First-principles data

| compound | symmetry | functional | net spin moment [μB/atom] |
|---|---|---|---|
| orthorhombic Ca2Al3As3S2 | #31 | DFT-r2SCAN | 0.0 |
| cubic PdAs | #225 | DFT-r2SCAN | 0.0 |
| hexagonal CaZn2F6 | #193 | DFT-r2SCAN | 0.0 |
| triclinic WSe3Br6 | #2 | r2SCAN+rVV10 | 0.0 |
| tetragonal Te2Br | #139 | rev-vdW-DF2 | 0.0 |
| rhombohedral YH2Cl | #166 | r2SCAN+rVV10 | 0.0 |
| orthorhombic Ba4Mn3N6 | #60 | DFT-r2SCAN | 0.0 |
| rhombohedral CsMnCl3 | #166 | r2SCAN+U+rVV10 | 0.0 |
| tetragonal MnTh2GeO3 | #129 | DFT-r2SCAN | 0.0 |
| orthorhombic Cs2CoO3 | #63 | DFT-PBE | 0.0 |
| Ba2Ce2O5 | Ima2 | DFT-r2SCAN | 0.2 |
| cubic Tl2AgAlF6 | #225 | PBE0 | 0.0 |
| NaYPb | F-43m | DFT-r2SCAN | 0.0 |
| monoclinic RbLiMoO4 | #9 | DFT-HSE06 | 0.0 |
| trigonal Co2AlSi2 | #156 | DFT-r2SCAN | 0.0 |
| trigonal Li3Br2Cl | #164 | DFT-r2SCAN | 0.0 |